First-principles data

Calculations on Mg2Ir5GaB2 [P4/mbm] with DFT (r2SCAN) yield a volume of 13 Å³ per atom.
Calculations on Ag2PdF6 [P42/mnm] with DFT (r2SCAN) yield a mean atoms-in-molecules (AIM) charge on Ag of 0.94 e, a mean atoms-in-molecules (AIM) charge on Pd of 1.78 e and a mean atoms-in-molecules (AIM) charge on F of -0.61 e.
With DFT (r2SCAN), we obtain for CaPtAl₂ [R3m] a bandwidth of hyperbolic dispersion of 0.00 eV and a mean imaginary part of the interband dielectric function from 800 to 2500 nm of 21.
Calculations on Cs₄Sb₂S₅ [Cm] with r2SCAN+rVV10 yield a ΔE(VB1–VB2) of 0.18 eV.
Calculations on Sc₂ZrNiCu₂In₃ [Amm2] with DFT (r2SCAN) yield a spectral reflectance R(λ) at 450 nm of 50 %, a spectral reflectance R(λ) at 550 nm of 54 %, a spectral reflectance R(λ) at 633 nm of 57 % and a spectral reflectance R(λ) at 650 nm of 57 %.
Calculations on zirconium selenite [P3̄m1] with r2SCAN+rVV10 yield a conduction-band density-of-states effective mass of 2.4 m_e, a N_C (300 K) of 9.3e+19 cm^-3, an energy separation to the next conduction band of 0.00 eV, a hole effective mass of 2.2 m_e, a m_h* (DOS) of 2.3 m_e and a hole effective density of states (Nv) at room temperature of 8.8e+19 cm^-3.
Calculations on MnF₅ [Pnma] with r2SCAN+U+rVV10 shifted to the HSE06 gap yield a long-wavelength index of refraction of 1.92, an electronic part of the relative permittivity (ε_el) of 3.68, a n(589 nm) of 2.27, a long-wavelength Δn of 0.330, a birefringence at 589 nm of 0.609 and a photon energy at which the direct absorption coefficient reaches 1 μm⁻¹ of 2.18 eV.
With DFT (r2SCAN), we obtain for CaLa₁₂In₃ [P4/mmm] a Ca 3d PDOS at E_F (states/eV/Ca atom) of 0.64, a La 5d PDOS at E_F (states/eV/La atom) of 1.26, a La 4f PDOS at E_F (states/eV/La atom) of 0.12, an In 5s PDOS at E_F (states/eV/In atom) of 0.013 and an In 5p PDOS at E_F (states/eV/In atom) of 0.52.
With DFT (r2SCAN), we obtain for Ba₂Pt₆SiAs [R3̄m] an elastic tensor component C11 of 185 GPa, an elastic tensor component C12 of 99.6 GPa, an elastic tensor component C13 of 91.3 GPa, an elastic tensor component C33 of 169 GPa, an elastic tensor component C44 of 25.2 GPa and an elastic tensor component C14 of -10.6 GPa.
With DFT (r2SCAN), we obtain for K2HfTeO6 [Fm-3m] a heat of formation of -2.3 eV/atom.
Calculations on CsTaNiS3 [P21/m] with DFT (r2SCAN) yield an electric field gradient V_zz at Cs of -12.2 ×10²¹ V/m², an EFG asymmetry parameter η at the Cs site of 0.32, a Cs NQCC (absolute value) of 1.01 MHz, a highest nuclear quadrupole resonance frequency of cesium of 0.215 MHz, an electric field gradient V_zz at Ni of 2.32 ×10²¹ V/m² and an EFG asymmetry parameter η at the Ni site of 0.51.
Calculations on C₄H₈AgNO₃S₂ [P2₁/c] with r2SCAN+rVV10 yield a calculated E_gap of 2.9 eV.
Calculations on Ti₂WCo [P4/mmm] with DFT (r2SCAN) yield an average atomic basin volume of titanium from Bader analysis of 10.0 Å³, an average atomic basin volume of tungsten from Bader analysis of 21.4 Å³ and an average atomic basin volume of cobalt from Bader analysis of 17.2 Å³.
Calculations on Li₂MnUCl₈ [P2/m] with r2SCAN+U+rVV10 yield a NN Li–Cl separation of 2.42 Å, a NN Mn–Cl separation of 2.45 Å and a NN U–Cl separation of 2.59 Å.
With r2SCAN+U+rVV10, we obtain for CsFeSbCl₆ [C2] a conduction-band density-of-states effective mass of 11 m_e, a N_C (300 K) of 9e+20 cm^-3, a spacing of the two lowest conduction bands in the spin channel of the CBM of 0.13 eV, an exchange splitting between the conduction band minima of the two spin channels of 0.41 eV, a hole effective mass of 4.1 m_e and a m_h* (DOS) of 2.7 m_e.
Calculations on ScZr₂Ru₅Si₂ [P4/mbm] with DFT (r2SCAN) yield an average atomic basin volume of scandium from Bader analysis of 9.8 Å³, an average atomic basin volume of zirconium from Bader analysis of 13.5 Å³, an average atomic basin volume of ruthenium from Bader analysis of 19.9 Å³ and an average atomic basin volume of silicon from Bader analysis of 9.7 Å³.
Calculations on Co3Pt [I4/mmm] with DFT (r2SCAN) yield an interband part of Im ε(ω) at a photon energy of 3 eV of 16 and an interband part of Im ε(ω) at a photon energy of 5 eV of 6.7.
With hybrid DFT (HSE06), we obtain for InGaBr₄ [P2/c] a calculated E_g (direct) of 3.63 eV and a calculated E_g^SOC of 3.53 eV.
With DFT (r2SCAN), we obtain for BaMg₃Pt₂ [C2/m] a maximum ρλ over the transport axes of 45.6 ×10⁻¹⁶ Ω m².
Calculations on C₈H₁₆MnN₆O₈ [P2₁/c] with r2SCAN+rVV10 yield a heat of formation of -0.6 eV/atom.
With r2SCAN+rVV10, we obtain for CaSe₂ [C2/c] a pressure coefficient of the band gap dE_g/dP of -28.9 meV/GPa, a calculated V(dE_g/dV) of 1.29 eV, a calculated dE_g^dir/d ln V of 0.84 eV and a bulk modulus B of 44.7 GPa.
Calculations on NbSeS [P3̄m1] with r2SCAN+rVV10 yield an elastic tensor component C11 of 168 GPa, an elastic tensor component C12 of 59.1 GPa, an elastic tensor component C13 of 10.8 GPa, an elastic tensor component C33 of 44.7 GPa, an elastic tensor component C44 of 12.0 GPa and an elastic tensor component C14 of -0.5 GPa.
With r2SCAN+rVV10, we obtain for Ba₃TlBr [P2₁/m] an elastic tensor component C44 of 9.6 GPa, an elastic tensor component C55 of 7.2 GPa, an elastic tensor component C66 of 20.5 GPa, an elastic tensor component C15 of -1.9 GPa, an elastic tensor component C25 of -0.3 GPa and an elastic tensor component C35 of -3.5 GPa.
Calculations on TlYMgBr₆ [P3̄1c] with r2SCAN+rVV10 yield a hole eff. mass (ab plane) of 1.1 m_e and a hole effective mass along the c axis of 0.67 m_e.